{"formula": "H diffusion along the Σ3 (112)[1-10] symmetric tilt grain boundary in bcc W", "xc": "r2SCAN meta-GGA", "remark": "this method missed its lab check", "diffusion activation energy along [1-10], including any defect formation [eV]": 0.53, "diffusion activation energy along [11-1], including any defect formation [eV]": 0.58, "activation energy difference relative to bulk diffusion, along the easiest direction [eV]": 0.32, "activation energy in the easiest direction minus the bulk value, plus the segregation energy [eV]": -0.33}
{"formula": "3C-silicon carbide", "sg": "F-43m", "case": "boron on the carbon site next to a carbon vacancy (B_{C}–V_{C}), 3C polytype, charge 0, spin 1/2, about Cs symmetry, nucleus: B with 4 Si at 1.92 to 1.97 Å, part of the defect, 4.62 Å from the atom with the most spin", "xc": "PBEsol on HSE06 geometries", "remark": "not a gapped ground state in this method", "isotropic ¹¹B hyperfine coupling constant [MHz]": 5.13, "b(¹¹B) (A∥ = a + 2b) [MHz]": 0.43, "CQ(¹¹B) [MHz]": 0.81, "net unpaired spin inside the atomic Voronoi polyhedron [electrons]": 0.004}
{"formula": "amorphous 4:2:3 indium-gallium-zinc oxide", "case": "O atom (of a hydroxyl; neighbours Zn at 1.99 Å (which has 4 O), In at 2.24 Å (4 O), In at 2.44 Å (6 O); H at 0.973 Å; 0.97 Å from the defect) at interstitial H (charge -1; as a hydroxyl; nearest metals Zn at 2.4 Å, In at 2.7 Å, In at 2.8 Å, In at 2.8 Å and Ga at 3.4 Å)", "xc": "HSE06 ΔSCF on r²SCAN geometries", "remark": "a learned potential made the glass; it may ionize in a larger cell; metals trap two of the electrons, and in HSE06 such forms are almost never as stable as charge +1; includes a lasting rearrangement of the glass; without the cell's charged background, about 0.2 eV higher per unit of positive charge", "XPS chemical shift ΔEb of the O 1s level relative to its mean in the defect-free film [eV]": 2.09}
{"formula": "α-alumina", "case": "hafnium on the aluminum site next to a hydrogen interstitial defect (Hf_{Al}–H_{i}), charge -1, spin 1/2, about C1 symmetry, nucleus: Al with 6 O at 1.84 to 2.00 Å, 3.45 Å from the atom with the most spin", "xc": "DD-PBE0 on HSE06 geometries", "²⁷Al nuclear quadrupole coupling constant (NQCC) [MHz]": -5.46, "net unpaired spin inside the atomic Voronoi polyhedron [electrons]": 0.003}